Crystal	Case	Method	Remark	E_vac(P+ face) − E_vac(P− face) [eV]
free-standing (001) slab of polar orthorhombic (Pca21) Hf0.5Zr0.5O2 with 4 cation layers	each surface takes up 2 H2O per 26 Å² cell, polar direction c, Hf and Zr ordered in alternate layers, face polarities refer to the film as cut	HSE06 on r²SCAN+rVV10 geometries	not checked against measurements; the film left that phase as it relaxed, and what it became depends on the search; sensitive to the arrangement of H	0.01
free-standing (011) slab of polar orthorhombic (Pca21) ZrO2 with 8 cation layers	polar axis [001], (1×2) surface cell of 76 Å² with 1 × (F⁻ adsorbed on the P+ surface, F substituted for O on the P− surface)	LDA on r²SCAN+rVV10 geometries	not checked against measurements; it may have no barrier to the lower form; only metastable	0.18
a free-standing (101) film of 8 cation layers cut from polar orthorhombic (Pca21) HfO2	polar axis c, with 1 × (Cl⁻ added on the positive face and H⁺ added on the negative face) per 36 Å² cell	PBEsol on r²SCAN+rVV10 geometries	not checked against measurements; sensitive to the arrangement of H	1.30